Computed values

| Compound | System | Method | Remark | Result |
|---|---|---|---|---|
| N on O's site in amorphous In-Ga-Zn oxide (In:Ga:Zn = 2:3:1) | at an O site originally bonded to Ga at 1.84 Å, Ga at 1.87 Å, In at 2.07 Å, Fermi level at the conduction band minimum, against ½N2 and ½O2 | r²SCAN | a learned potential made the glass; not checked against measurements, and a related check on crystals missed; one site in one model | formation energy (charge +1) 6.08 eV; formation energy (charge -1) 3.90 eV |
| (CH3)3CN adsorbed on Mo(321) | - | RPBE//rev-vdW-DF2 | the same calculation in rev-vdW-DF2 missed its lab check | formation energy (against CH4(g), NH3(g) and H2(g)) 2.57 eV |
| CHCHCHCH on N/Ti-terminated TiN(100) | - | rev-vdW-DF2 | this method missed its lab check | formation energy (against CH4(g) and H2(g)) 5.72 eV |
| one F atom replacing one O atom in a-InGaZnO4 at a reduced density of 5.24 g/cm³ | O site, originally CN = 3 with r(O–Ga) = 1.81, 1.86 Å and r(O–Zn) = 2.00 Å, E_C − E_F = 0, w.r.t. ½F2 and ½O2 | HISS | a learned potential made the glass; not checked against measurements; one site in one model | formation energy (charge +1) -0.67 eV; formation energy (charge -1) -0.04 eV |
| BHF on Pt(111) | - | r2SCAN+rVV10//rev-vdW-DF2 | the same calculation in rev-vdW-DF2 missed its lab check | formation energy (against BH3(g), HF(g) and H2(g)) -2.75 eV |
| fluorine incorporated in place of oxygen in an amorphous oxide of In, Ga and Zn in the atomic ratio 2:2:1 | at an O site originally bonded to In at 2.12 Å, Zn at 2.13 Å, In at 2.19 Å, In at 2.25 Å, Fermi level at the conduction band minimum, against ½F2 and ½O2 | DD-PBE0 | a learned potential made the glass; not checked against measurements; one site in one model; includes a lasting rearrangement of the glass | formation energy (charge -1) 0.02 eV |
| Ni(CH2CHCH2) adsorbed on the mixed aluminum/nickel-terminated (110) face of NiAl already covered with 6.4 Al(CH3) species per square nanometer | surface cell area 0.94 nm² | r2SCAN+rVV10//rev-vdW-DF2 | the same calculation in rev-vdW-DF2 missed its lab check on clean surfaces; the layer rearranges into a higher form than its reference, and a lower one may exist | formation energy (against Ni(s), CH4(g) and H2(g)) 3.53 eV; change in adsorption energy from the clean surface (positive if weaker) 0.18 eV |
| SiC(CH3)(NCH3)2 on Ru(10-11) | - | RPBE//rev-vdW-DF2 | the same calculation in rev-vdW-DF2 missed its lab check | formation energy (against CH4(g), NH3(g), SiH4(g) and H2(g)) 4.37 eV |
| interstitial oxygen in amorphous Ga2O3 | site whose q = 0 relaxed structure is a peroxide, Ga–O distances 1.88 and 2.08 Å to one O and 1.88 and 2.01 Å to its partner, n-type limit with E_F at the CBM, ½O2 reservoir | HSE06 (relaxed in HSE06) | a learned potential made the glass; not checked against measurements, and a related check on crystals missed; one site in one model; a lower form of another sort isn't counted | formation energy (charge -1) -0.36 eV |
| O vacancy close to the Al0.25Ga0.75N(0001)/Al2O3 interface | 1.7 Å deep in a-Al2O3 on N-face Al0.25Ga0.75N (000-1), interface 2, 3 Al neighbours, Fermi level at the Al0.25Ga0.75N valence-band maximum, chemical potential from the O2 molecule | HSE06 | one site in one model; a lower structure may be missing; not checked against measurements | formation energy (charge +2) 1.19 eV |
| COOH adspecies on the Si-terminated (011) surface of IrSi (cell axes b < a < c) | - | rev-vdW-DF2 | this method missed its lab check | formation energy (against H2O(g), CH4(g) and H2(g)) 0.76 eV |
| adsorbed CH3C(O)CHC(CH2)O on Si-terminated CoSi2(111) | - | rev-vdW-DF2 | this method missed its lab check | formation energy (against CH4(g), H2O(g) and H2(g)) 4.35 eV |
| a-In-Ga-O (In:Ga = 3:1) containing an Cl_i defect | for E_F at the CB minimum and ½Cl2 as the reservoir, at the position where Cl settles at charge -1 as chloride, with bond distances to In of 2.43, 2.67 and 2.69 Å | DD-PBE0 | a learned potential made the glass; not checked against measurements; one site in one model; includes a lasting rearrangement of the glass | formation energy (charge -1) -0.08 eV |
| a-Ga-Zn-O (Ga:Zn = 2:1) containing an O_i defect | site whose q = 0 relaxed structure is a peroxide, Ga–O distances 2.06 and 2.22 Å to one O and 1.95 and 2.08 Å to its partner, n-type limit with E_F at the CBM, ½O2 reservoir | DD-PBE0 | a learned potential made the glass; not checked against measurements, and a related check on crystals missed; one site in one model | formation energy (charge 0) 1.31 eV; formation energy (charge -2) -2.67 eV |
| CH2CHCH on Ni(111) | - | RPBE//rev-vdW-DF2 | the same calculation in rev-vdW-DF2 missed its lab check | formation energy (against CH4(g) and H2(g)) 3.89 eV |
| self-localized holes in the peroxide configuration (q = +2) in an amorphous In-Zn-O network with 1 In to every 3 Zn | on atoms within a few Å of an O site at the top of the valence band, originally bonded to Zn at 1.93 Å, Zn at 1.96 Å, Zn at 1.97 Å, Zn at 2.01 Å, Fermi level at the conduction band minimum, against the perfect film | HSE06 | a learned potential made the glass; not checked against measurements, and a related check on crystals missed; one site in one model | formation energy (charge +2) 2.84 eV |
| fluorine interstitial (F_i) in a-In-Ga-Zn-O with In:Ga:Zn = 2:1:3 | fluoride site in the -1 state, F bound to 3 In (2.15, 2.17, 2.62 Å), E_F at the CB edge, vs. ½F2 | HISS | a learned potential made the glass; not checked against measurements; one site in one model | formation energy (charge -1) -4.08 eV |
| cyclo[C(CH3)(Si)CHCHCHCH] adsorbed on Si-terminated PtSi(011) (axes b < a < c) | - | optB88-vdW//rev-vdW-DF2 | the same calculation in rev-vdW-DF2 missed its lab check | formation energy (against CH4(g), SiH4(g) and H2(g)) 5.18 eV |
| fluorine incorporated in place of oxygen in an amorphous oxide of In, Ga and Zn in the atomic ratio 2:1:2 | in place of an O atom that was bonded to Zn at 2.03 and 2.08 Å and In at 2.11 and 2.25 Å, Fermi level at the bottom of the conduction band, with 1/2 F2 and 1/2 O2 as references | HSE06 (relaxed in HSE06) | a learned potential made the glass; not checked against measurements; one site in one model; the glass itself moved as HSE06 relaxed it | formation energy (charge -1) 0.09 eV |
| interstitial O in amorphous Ga-Zn oxide (Ga:Zn = 1:5) | at a site where it rests at charge 0 as a peroxide ion, with O bonded to Zn at 1.93 Å, Zn at 2.08 Å, and O bonded to Zn at 1.94 Å, Zn at 1.98 Å, Fermi level at the conduction band minimum, against ½O2 | DD-PBE0 | a learned potential made the glass; not checked against measurements, and a related check on crystals missed; one site in one model; includes a lasting rearrangement of the glass | formation energy (charge -2) -2.50 eV |
| F on O's site in amorphous In-Zn oxide (In:Zn = 5:1) | at an O site originally bonded to In at 2.08 Å, In at 2.17 Å, In at 2.28 Å, In at 2.29 Å, Fermi level at the conduction band minimum, against ½F2 and ½O2 | HISS | a learned potential made the glass; not checked against measurements; one site in one model | formation energy (charge +1) -1.16 eV |
| surface-bound Mo(NH)F2 on (001)-oriented, Mo/N-terminated beta-phase Mo2N | - | r2SCAN+rVV10//rev-vdW-DF2 | the same calculation in rev-vdW-DF2 missed its lab check | formation energy (against Mo(s), HF(g), NH3(g) and H2(g)) -3.10 eV |
| F dopant at the O site of amorphous In-Zn-O with cation ratio In:Zn = 1:5 | in place of an O atom that was bonded to Zn at 2.00 and 2.11 Å and In at 2.15 and 2.21 Å, Fermi level at the bottom of the conduction band, with 1/2 F2 and 1/2 O2 as references | HSE06 (relaxed in HSE06) | a learned potential made the glass; not checked against measurements; one site in one model | formation energy (charge +1) -1.51 eV; formation energy (charge -1) 0.03 eV |
| cyclo-[CH2CHCHCHCHCH] on Al-terminated Al3Ti(110) | - | RPBE//rev-vdW-DF2 | the same calculation in rev-vdW-DF2 missed its lab check | formation energy (against CH4(g) and H2(g)) 7.66 eV |